First-principles data

With r²SCAN, we obtain for IrMn8 [I4/mmm] (remark: not the ground state; doubtful) a density ρ of 10.69 g cm⁻³, an avg. NN distance rNN of 2.417 Å, a cell length a of 7.483 Å, a unit-cell parameter c of 3.507 Å and an average of the 12 shortest interatomic distances from the Mn site of 2.484 Å.

With HSE, we obtain for Sr2LuInTe4 [P2/m, no. 10] a formation energy from the elements of -1.43 eV per atom.

Calculations on PtAgCu6 [P4/mmm, no. 123] with HSE yield a cell volume per atom of 13.1 A^3/atom.

With PET-MAD-S 1.6+D3(BJ) (machine-learned potential), we obtain for Li5HF4 [R-3m] (+4.5% biaxial strain in the (0001) plane) an energy difference ΔE with respect to the unstrained lattice of 14.94 meV per atom and an average in-plane stress (tensile positive) of 6.302 GPa.

Calculations on Co3Ge2S2 [R-3m, no. 166] (+6.75% [0001]/[1-100] shear strain) with AM05 yield an electronic DOS in a window of about ±0.2 eV centered on the Fermi energy of 0.693 states/eV per atom and a max. atomic spin moment ms of 0.001 μB.

Calculations on MgMnTeO6 [P312, no. 149] with r²SCAN (remark: not the ground state) yield a formation energy from the elements of -1.92 eV per atom.

Calculations on AgAu5In4Sb4 [P-1, no. 2] (at a pressure of 1.5 GPa) with BEEF-vdW yield an electronic DOS in a window of about ±0.4 eV centered on the Fermi energy of 0.389 states/eV per atom.

Calculations on Cs4CuHgAs2 [C2/m, no. 12] with PET-OMAD-S (machine-learned potential) (remark: without LO-TO splitting) yield a maximum zone-center phonon frequency (no LO-TO splitting) of 247 1/cm.

Calculations on RbTlIn2Cl4 [P2/m] with MN15-L (remark: doubtful) yield a directional harmonic mean hole mass ⟨1/mh*⟩⁻¹ of 0.405 m0.

Calculations on HP1-SiS2 [P21/c, no. 14] (+2.4% [010]/[100] shear strain) with rev-vdW-DF2 yield an electron band mass of 0.56 m0.

With GGA-PBEsol, we obtain for Sr3Sb2O8 [R-3m, no. 166] ((0001) in-plane biaxial strain of +1%) (remark: doubtful) a directional harmonic mean hole mass ⟨1/mh*⟩⁻¹ of 2.906 m0.

With r²SCAN, we obtain for Cu4HgSn [C2/m] a formation energy from the elements of 0.14 eV per atom.

With r²SCAN, we obtain for Mg4Sb2S [I4/mmm, no. 139] a cell volume per atom of 23.8 A^3/atom.

Calculations on Nb2Ru3Mo4 [P-3m1] with HISS yield a calculated band gap Eg of 0.00 eV.

Calculations on La3Al15Si5O37 [Cc, no. 9] with HSE yield a formation energy from the elements of -3.02 eV per atom.

Calculations on Ag2CoGeSe4 [Pmn21, no. 31] (spin spiral with a rotation angle of 90°) with r²SCAN yield a max. atomic spin moment ms of 2.333 μB and a ΔE with respect to the parallel-spin start of -6.450 meV per Co atom.

Calculations on SrGeBr6 [Fm-3m] with GGA-PBEsol yield a calculated smallest direct gap of 0.224 eV.

With GGA-PBEsol, we obtain for zinc-blende Si0.5Ge0.5 [F-43m, no. 216] (uniaxial strain ε = -1% along [001]) a directional harmonic mean hole mass ⟨1/mh*⟩⁻¹ of 0.163 m0, an energy difference ΔE with respect to the unstrained lattice of 0.755 meV per atom and a uniaxial tensile stress (negative in compression) of -1.082 GPa.

Calculations on KSc2Cl6 [P-31m, no. 162] (same cell size and shape as KSc2Br6) with r²SCAN yield an avg. NN distance rNN of 2.689 Å and an average of the 2 shortest interatomic distances from the Cl site of 2.596 Å.

With HSE, we obtain for chalcopyrite CdSiAs2 an electron band mass of 0.08 m0.

Calculations on V7Cu [I4/mmm] with HSE yield a wavenumber of the lowest-lying optical phonon at the Brillouin zone centre (negative if imaginary) of 92.59 1/cm.

Calculations on MgPb2ZnTe4 [Pmm2, no. 25] with r²SCAN (remark: doubtful) yield a directional harmonic mean hole mass ⟨1/mh*⟩⁻¹ of 0.419 m0.

With LDA, we obtain for C6H22Br4N2Sn [P-1, no. 2] a calculated band gap Eg of 3.87 eV.

Calculations on SrAgO2 [P4/mmm, no. 123] with RPA@r2SCAN yield a formation energy from the elements of -1.61 eV per atom.

With TPSS, we obtain for Ti3AuIn2 [P4/mmm] a formation energy from the elements of -0.26 eV per atom.

With GGA-PBEsol, we obtain for CoNiV2Sb4 [P-3m1, no. 164] a calculated band gap Eg of 0.00 eV.

Calculations on BeSc2SiN4 [I-42m, no. 121] with mBJ yield a calculated smallest direct gap of 3.503 eV.

With r²SCAN, we obtain for Co2IrAl4 [R-3m, no. 166] a calculated band gap Eg of 0.00 eV.

Calculations on TaNi7 [C2/m, no. 12] (antiferromagnetic order between adjacent (010) planes) with r²SCAN yield a density ρ of 10.91 g cm⁻³ and an avg. NN distance rNN of 2.468 Å.

Calculations on Sr2TiRuO6 [Fm-3m, no. 225] with HSE yield a calculated band gap Eg of 0.00 eV.

With GGA-PBEsol, we obtain for CoGe2 [Cmce, no. 64] an electronic DOS in a window of about ±0.4 eV centered on the Fermi energy of 0.442 states/eV per atom.

Calculations on Mn2Hf3Si4 [C2/m, no. 12] ((001) in-plane biaxial strain of +0.75%) with PET-OMAD-S (machine-learned potential) yield a cell volume per atom of 15.1 A^3/atom.